First-principles data

r2SCAN gives orthorhombic RaSi6N8 (Imm2) a crystallographic density D_x of 4.62 g/cm^3, an energy relative to the most stable decomposition products of -1 meV atom⁻¹ and an atomisation energy per atom of 5.82 eV/atom. r2SCAN predicts that the (130) surface of Th3Cd2C (Cmmm) has a work function φ of 3.1 eV. r2SCAN gives hexagonal AlIn2N3 (P6_3mc) (remark: without LO-TO splitting) a maximum zone-center phonon frequency (no LO-TO splitting) of 803 cm^-1. r2SCAN+rVV10 predicts that the (101) surface of Cu3TaSe4 (I-42m) has a VBM depth below vacuum of 5.4 eV. HSE06 predicts that AgCuCdSiTe4 (I-4) has a calculated E_g^dir of 1.16 eV. r2SCAN+rVV10 gives a hexagonal ZnSrOSe(20-21) slab (P6_3mc) a surface energy γ of 0.8 J m-2. r2SCAN predicts that orthorhombic GaMgLaO4 (Pnma) has a calculated E_g^dir of 4.12 eV. r2SCAN predicts that orthorhombic NiScP (Pnma) has a crystallographic density D_x of 5.39 g/cm^3, an energy relative to the most stable decomposition products of -68 meV atom⁻¹, an atomisation energy per atom of 5.30 eV/atom and an electronic density of states at the Fermi level N(E_F) of 0.05 per eV per atom. r2SCAN predicts that orthorhombic Pt5Ca6 (Immm) has an atomic volume of 23 Å³ per atom. HSE06 predicts that rhombohedral BeCsCl3 (R3m) has a calculated bandgap of 6.6 eV. r2SCAN+rVV10 predicts that a tetragonal HfMgN2(001) slab (I4_1/amd) has a surface energy γ of 1.6 J m-2. r2SCAN gives hexagonal Ga3Cu2Ca (P6/mmm) a ratio of the second-largest to the largest principal plasma energy of 1, a solar absorption efficiency of a flat surface of 33 %, a daylight transmittance at a film thickness of 200 nm of 0.00 %, a plasmonic figure of merit −ε′/ε″ at 555 nm of 0.50, an optical reflectance for 555 nm light of 56 % and a ΔR between polarizations at 555 nm of 20 points. HSE06 with spin-orbit coupling gives rhombohedral Bi3AsTe6 (R3m) a HSE06+SOC band gap of 0.00 eV. r2SCAN+U gives cubic Co3Cu3Te2O12 (I2_13) a crystallographic density D_x of 6.14 g/cm^3 and an energy relative to the most stable decomposition products of 4 meV atom⁻¹. r2SCAN predicts that a cubic In3S4(210) slab (Fd-3m) has a surface energy γ of 0.1 J m-2. r2SCAN predicts that monoclinic Al4SiO8 (C2/m) has a r2SCAN Boltzmann-transport lattice thermal conductivity κ_l along the best-conducting direction at 300 K of 41.43 W m-1 K-1.